Calculated properties

HSE06@PBE run on (110) tetragonal silver indium disulfide surface, 4.1 Å film finished: ionization energy = 6.81 eV
PBE run on (110) AgBiO₂ surface in Pmc2₁, 3.5 Å film finished: ionization energy = 3.94 eV
PBEsol run on Y₂InAlO₆ in R3 finished: volume = 11.9 Å³ per atom
PBE run on Pt₂Se₃Te, freestanding sheet (remark: doubtful) finished: ionization energy = 4.48 eV
PBEsol run on HfZrO₄ (hafnium zirconate) in Pc, (010) slab, 15.1 Å film finished: electron affinity (EA) = 3.57 eV
PBE+D3 run on Cs₃RbGa₄S₈ in C2 finished: electron effective mass = 0.32 m₀
LDA run on (112̄0) InAlSb₂ surface in R3m, 9.0 Å film (remark: doubtful: it includes the strain energy of another functional's geometry) finished: surface energy σ = 0.58 J/m²
PBE run on Sn4S5TeSe2 in Cm finished: isotropic shear modulus μ (Hill approximation) = 19.90 GPa, Hill-averaged Young's modulus = 49.85 GPa, highest Gamma-point phonon wavenumber of the calculated cell = 292.7 cm-1, E_mix (ref. Sn₄S₅Se₃ and Sn₄S₅Te₃, both R3m) = 4.028 meV atom⁻¹, VRH Poisson's ratio = 0.253, polycrystalline longitudinal elastic wave velocity v_l = 3.553 km/s